First-principles data

monoclinic Ta₂PtTe₆ in #12 by r2SCAN+rVV10 -> mean nearest-neighbour (NN) distance of tellurium for a coordination number of 3 2.791 Å
hexagonal InY₃O in #194, substitutional S impurity at the O site, 1 out of 6 by LDA (remark: doubtful: it includes the strain energy of another functional's geometry) -> substitution energy 3.3 eV
Rb2MgCl2I2 in I4/mmm by HISS+SOC -> calculated E_gap 4.8 eV
rhombohedral Ni₃Pt(10-10) surface in #166, film thickness 4.5 Å by r2SCAN+rVV10 -> workfunction 4.9 eV